DFT results

With r²SCAN, we obtain for In2AlP3 (I-4m2) (on the lattice of In2AlAs3) a Hill-averaged shear modulus G_H of 36.96 GPa, an isotropic Young's modulus in the Voigt–Reuss–Hill (VRH) scheme of 87.35 GPa, a second-order elastic constant C11 of 101.1 GPa, a second-order elastic constant C12 of 8.83 GPa and a second-order elastic constant C13 of 27.86 GPa. With HSE06, we obtain for Fe4 Li1 Na3 S8 (P1) a magnetic moment of 0.0 μ_B/atom. Calculations on Pb2HfTiO6 (I4/m) (+3% uniaxial strain along [100]) with PBE yield a lattice parameter c of 8.097 Å, a mass per unit volume of 9.075 g/cm^3, a mean distance to the closest neighbouring atom of 2.132 Å, a minimum first-shell distance around Pb of 2.648 Å, a longest Pb bond length in the first coordination shell of 3.109 Å and a mean lateral strain ε_lat of -0.794 %. With r²SCAN, we obtain for Au2 Ba1 (P6/mmm) (remark: doubtful) an electronic DOS in a window of about ±0.2 eV centered on the Fermi energy of 0.277 states/eV per atom and a mean Fermi velocity ⟨v_F⟩ of 7.588 10⁵ m/s. Calculations on Bi3 La1 O8 (Cm) with r²SCAN yield a calculated minimum direct band gap of 1.559 eV. Calculations on Ga4P2AsSb (P-42m) with GFN1-xTB (tight binding) yield a second-order elastic constant C44 of 36.73 GPa, a Voigt-Reuss-Hill Poisson ratio ν_VRH of 0.297, a Vickers hardness predicted by an empirical model of 4.487 GPa, a speed of sound (longitudinal, polycrystalline) of 4.741 km/s, a S-wave velocity of the polycrystalline material of 2.546 km/s and a Debye temperature Θ_D from the average sound velocity of 292.1 K. Calculations on Hg3ZnSe2TeS (Pm) (-2% biaxial strain in the (001) plane) with PBEsol yield an energy difference ΔE with respect to the unstrained lattice of 5.574 meV/atom and an average of the two in-plane principal stresses (tension taken as positive) of -1.546 GPa. Calculations on alpha-LiFeO2-type lithium indium oxide (biaxially strained by +3% in the (001) plane, cell otherwise fixed) with PBEsol (remark: doubtful) yield a directionally averaged hole effective mass (harmonic mean) of 1.450 mₑ.